Simulation summary

Sn at the Σ11 (113)[1-10] symmetric tilt grain boundary in bcc Mo (one solute atom per 0.99 nm²) was studied in PBEsol (remark: only its sign in r2SCAN was checked against measurements), where its Rice-Wang strengthening energy per solute atom (positive = strengthening, negative = embrittling), solute left at its as-cleaved site equals -1.12 eV.